Simulation summary

crystal & space group & theory & result \\
\hline
SbN9 & R-3, No. 148 & HSE06+D3 & onset of strong absorption (10 per μm) 4.856 eV; reflectance at 589 nm 11.67 %; refractive index at 589 nm 2.038; extinction coefficient at 589 nm 0.000; refractive index at 193 nm 1.775; extinction coefficient at 193 nm 1.056 \\
RbBiCl6 & R-3m, No. 166 & r2SCAN & mean electron mass 0.57 electron masses \\